At the rev-vdW-DF2 level, the dissociation of adsorbed SiHF3 into adsorbed SiF3 and H on the Co/Si-terminated CoSi(100) surface (remark: this method missed its lab check) shows a transition-state energy relative to the adsorbed reactant of 0.18 eV and an apparent activation barrier, referenced to the gas-phase reactant of -0.99 eV.
At the RPBE//rev-vdW-DF2 level, the dissociation of adsorbed CH2CH(CH2)O into adsorbed CH2CHCH2 and O on Mo(321) shows a transition-state energy relative to the adsorbed reactant of 0.17 eV.
According to r²SCAN+rVV10//rev-vdW-DF2, the reaction CF3C(O)CC(O)CF2O* → CF3C(O)CC(O)CFO* + F* on Cu(111) (remark: the same calculation in rev-vdW-DF2 missed its lab check) has a transition-state energy relative to the adsorbed reactant of 0.23 eV.
According to r²SCAN+rVV10//rev-vdW-DF2, the dissociation of adsorbed Mo(NH3)Br4 into adsorbed Mo(NH2)Br4 and H on Mo/N-terminated β-Mo2N(001) (remark: the same calculation in rev-vdW-DF2 missed its lab check; may include the slab's own magnetism) has a transition-state energy relative to the adsorbed reactant of 1.34 eV.
At the r²SCAN+rVV10//rev-vdW-DF2 level, the reaction NH2N* → NH2* + N* on Ru(0001) (remark: the same calculation in rev-vdW-DF2 missed its lab check) shows a transition-state energy relative to the adsorbed reactant of 0.57 eV.
According to optB88-vdW//rev-vdW-DF2, the dissociation of adsorbed CH3CH2OH into adsorbed CH2CH2OH and H on Co(0001) (remark: the same calculation in rev-vdW-DF2 missed its lab check) has a transition-state energy relative to the adsorbed reactant of 0.93 eV and an apparent activation barrier, referenced to the gas-phase reactant of 0.23 eV.
According to r²SCAN+rVV10//rev-vdW-DF2, the dissociation of adsorbed CH3C(C)CH2 into adsorbed CH3C(C)CH and H on the Al/Co-terminated CoAl(110) surface (remark: the same calculation in rev-vdW-DF2 missed its lab check; the slab's lower magnetic state isn't used) has a transition-state energy relative to the adsorbed reactant of 0.79 eV.
According to optB88-vdW//rev-vdW-DF2, the reaction Al(CH3)2Cl* → Al(CH3)2* + Cl* on Al-terminated θ-CuAl2(001) precovered with 6.8 CH3 per nm² (1.46 nm² cell) (remark: the same calculation in rev-vdW-DF2 missed its lab check on clean surfaces' barriers; the surface itself rearranges; the layer rearranges into a higher form than its reference, and a lower one may exist; the saddle is mainly another motion than the bond's breaking) has a transition-state energy relative to the adsorbed reactant of 1.08 eV, a reverse reaction barrier with respect to separately adsorbed products of 0.38 eV and an apparent activation barrier, referenced to the gas-phase reactant of 0.39 eV.
At the optB88-vdW//rev-vdW-DF2 level, the dissociation of adsorbed Al(CH3)F into adsorbed Al(CH3) and F on the Al/Rh-terminated RhAl(110) surface (remark: the same calculation in rev-vdW-DF2 missed its lab check) shows a transition-state energy relative to the adsorbed reactant of 0.75 eV.
At the RPBE//rev-vdW-DF2 level, the reaction COH* → OH* + C* on Si-terminated MnP-type RhSi(011) (axes b < a < c) shows a transition-state energy relative to the adsorbed reactant of 1.01 eV.
At the optB88-vdW//rev-vdW-DF2 level, the elementary step SiCl2I2* + * → SiCl2I* + I* on NbSi2(10-12) with Si termination (remark: the same calculation in rev-vdW-DF2 missed its lab check; the saddle is mainly another motion than the bond's breaking) shows a transition-state energy relative to the adsorbed reactant of 0.18 eV and an apparent activation barrier, referenced to the gas-phase reactant of -0.57 eV.
At the optB88-vdW//rev-vdW-DF2 level, the decomposition of surface-bound SiBr2N(CH3)2 to surface-bound N(CH3)2 and SiBr2 on silicon-terminated tetragonal MoSi2(112) (remark: the same calculation in rev-vdW-DF2 missed its lab check) shows a transition-state energy relative to the adsorbed reactant of 0.24 eV.
At the RPBE//rev-vdW-DF2 level, SiH3SiHSiH3* → SiH3SiH* + SiH3* on the Si-terminated C49-TiSi2(021) surface (a < c < b) (remark: the saddle has no imaginary mode on a rigid slab) shows a transition-state energy relative to the adsorbed reactant of 0.42 eV.
At the r²SCAN+rVV10//rev-vdW-DF2 level, the reaction HCHO* → CH2* + O* on Si-terminated ZrSi2(021) (axes c < a < b) (remark: the same calculation in rev-vdW-DF2 missed its lab check) shows a transition-state energy relative to the adsorbed reactant of 0.71 eV and an apparent activation barrier, referenced to the gas-phase reactant of -1.34 eV.
According to optB88-vdW//rev-vdW-DF2, the reaction HN(CH3)2* → N(CH3)2* + H* on Si-terminated PtSi(011) (axes b < a < c) (remark: the same calculation in rev-vdW-DF2 missed its lab check) has a transition-state energy relative to the adsorbed reactant of 0.92 eV and an apparent activation barrier, referenced to the gas-phase reactant of -0.77 eV.
According to r²SCAN+rVV10//rev-vdW-DF2, the reaction RhO(chd)* → RhO* + chd* on Rh(211) (chd: 1,3-cyclohexadiene) (remark: the same calculation in rev-vdW-DF2 missed its lab check; the barrier may be too low, as DFT didn't follow the whole path; the slab's lower magnetic state isn't used) has a transition-state energy relative to the adsorbed reactant of 0.13 eV.